First-principles data

According to WC, a Vac_{O}× center (site 2 of 4) in rhombohedral ZnV₂O₄ (R3m, No. 160) (28 atoms per supercell, pure elements as reference) (remark: doubtful: it includes the strain energy of another functional's geometry) has an E_form of 5.9 eV.

According to HSE, the (010) surface of CuNbO3 (P-1) (13.5 Å film) has an E_vac − E_CBM of 3.8 eV.

At the BEEF-vdW level, the (101) surface of Au2Zn2In (I4/mmm) (10.7 Å film) shows a work function of 4.4 eV.

According to GGA-PBEsol, the (110) surface of Tl2GeF6 (Fm-3m) (9.0 Å film) has a calculated Eg^dir of 4.724 eV.

At the r²SCANh level, a Bi_{Se} center (site 2 of 2) in tetragonal ordered CdSe₀.₇₅Te₀.₂₅ (P4̄m2, No. 115) (1 in every 12 substituted) (remark: doubtful) shows a calculated widest gap in the density of states around EF of 0.386 eV, a net spin magnetisation per cell of 1 μ_B and a maximum site-projected spin moment of 0.326 μ_B.

At the DFT-LDA level, a V_{Cu}× center in monoclinic FrCuCl₃ (C2/c, No. 15) (30-atom supercell) shows a net spin magnetisation per cell of 2.998 μ_B and a maximum site-projected spin moment of 0.430 μ_B.

According to rVV10, a Hᵢ× center in trigonal Zr₂TiSe₆ (P3̄m1, No. 164) (36-atom supercell) has a density of states within about 0.4 eV of the Fermi energy of 0.318 states/eV per atom.

According to PET-OMat-S (machine-learned potential), hexagonal SrHg₃ (P6₃/mmc, No. 194) has a V/N of 29 Å³/atom.

According to GGA-PBEsol, a V_{Zn}× center (next to 5 Ag, 2 La and 5 Zn) in monoclinic LaAg₅Zn₇ (C2, No. 5) (26 atoms per supercell, pure elements as reference) has an E_form of 0.9 eV.

At the GGA-PBEsol level, the (001) surface of ScIrAl2 (Cmcm) (14.0 Å film) shows a surface energy per unit area of 1.8 J/m2.

At the SCAN level, a neutral I vacancy (next to 6 Sr) in SrCaNI (P-6m2) (32-atom cell) shows a calculated widest gap in the density of states around EF of 0.868 eV and a calculated occupied-unoccupied gap of 0.078 eV.

At the DD-r²SCANH level, Hg substituting for Al in ScIn2AlN4 (R3m) (1 in 4) shows a calculated widest gap in the density of states around EF of 1.098 eV, a calculated occupied-unoccupied gap of 0.000 eV, a net spin magnetisation per cell of 1 μ_B and a maximum site-projected spin moment of 0.199 μ_B.

According to GGA-PBEsol, a (10-10) film of ScRuIn (about 11 Å thick (on the ordered crystal's own axes), with Ge for the outermost In) has an average nearest-neighbor distance of 2.593 Å, a separation of the outermost nuclei along the surface normal of 9.021 Å and a substituent–host nearest-neighbor distance in the film of 2.417 Å.

At the GGA-PBEsol level, trigonal Ir₂Al₃ (P3̄m1, No. 164) shows a density of states within about 0.4 eV of the Fermi energy of 0.487 states/eV per atom.

According to vdW-DF-cx, tetragonal Ag₂Cu₃ (I4/mmm, No. 139) (remark: doubtful: it includes the strain energy of another functional's geometry) has a formation energy of 0.1 eV/atom.

According to GGA-PBEsol, a neutral Ca vacancy in Ca2VO3 (C2/m) (48-atom cell) (remark: doubtful) has a net spin magnetisation per cell of 0.305 μ_B and a maximum site-projected spin moment of 2.020 μ_B.

At the GGA-PBEsol level, a V_{Co}× center (next to 10 Co and 2 Ta) in tetragonal TaCo₈ (I4/mmm, No. 139) (Ta-rich environment, 27 atoms per supercell) shows an E_form of 1.8 eV.

At the EV93 level, Au3TaS4 (P-43m) shows a hole effective mass (harmonic mean over directions) of 0.569 m_0.

At the r²SCAN level, V substituting for Os in Rb2OsF2Br4 (C2/m) (1 in 4) shows a lattice parameter a of 11.96 Å, a lattice parameter b of 7.526 Å, a unit-cell edge length c of 7.417 Å, a mean dopant-site bond length (CN = 2) of 1.776 Å and a ΔV_atom/V_atom of -0.175 %.

According to GGA-PBEsol, orthorhombic LaCo₂Ga₅ (Immm, No. 71) has an elastic Debye temperature θD of 329.2 K.

According to DFT-LDA, an I_{Te} center in WC-type ZrTe (1 in every 18 substituted) (remark: doubtful: it includes the strain energy of another functional's geometry) has a ΔE_sub of 0.8 eV.

According to r²SCAN+D3(BJ), a H_{N} center (site 4 of 4) in rhombohedral Hf₃Ti₄N₇ (R3̄m, No. 166) (with 4.76% hydrogen) has a density of states within about 0.4 eV of the Fermi energy of 0.355 states/eV per atom.

According to DFT-LDA, the monoclinic KHfO₃(110) surface (C2/c, No. 15) (film thickness 7.7 Å) has an IP of 4.4 eV.

According to LAK, a Ge_{In} center in tetragonal Sc₃In₂Al (P4/mmm, No. 123) (1 in every 8 substituted) (remark: doubtful: it includes the strain energy of another functional's geometry) has a ΔE_sub of 0.2 eV.

At the HSE level, a neutral Ge-on-Ta antisite in Ta6AlGe (Pm-3) (32-atom cell, from the pure elements) (remark: doubtful: it includes the strain energy of another functional's geometry) shows an E_form of -0.5 eV.

According to GGA-PBEsol, the tetragonal CaPt₄Ge₂(001) surface (P4₂/mnm, No. 136) (film thickness 5.9 Å) has a density of states within about 0.2 eV of the Fermi energy of 0.386 states/eV per atom.

According to r²SCAN, the (111) surface of Cs2PoAt6 (Fm-3m) (13.8 Å film) has an IP of 5.6 eV.

According to rev-vdW-DF2, a sheet of PbCN2 (Pnma) (2 layers) has an IP of 4.7 eV.

At the r²SCAN level, the orthorhombic TiNb₂Ge₆(001) surface (C222, No. 21) (film thickness 20.3 Å) shows a work function of 4.2 eV.

At the r²SCAN level, P substituting for Mg in MgB4 (Pnma) (1 in 8) shows a lattice parameter a of 5.458 Å, a lattice parameter b of 4.374 Å, a unit-cell edge length c of 7.506 Å, a mean dopant-site bond length (CN = 5) of 2.349 Å and a ΔV_atom/V_atom of 0.896 %.

At the r²SCAN+rVV10 level, an Au_{Al} center in α-Ti₃AlC₂ (1 in every 8 substituted) shows a density of states within about 0.4 eV of the Fermi energy of 0.332 states/eV per atom.

At the SevenNet-0 (machine-learned potential) level, the cubic MnPtCuAl(110) surface (F4̄3m, No. 216) (film thickness 8.5 Å) shows a surface energy per unit area of 1.2 J/m2.